DFT results

DFT (r2SCAN) gives Zr2Rh on top of diamond(001) an interfacial energy γ of 3.11 J/m².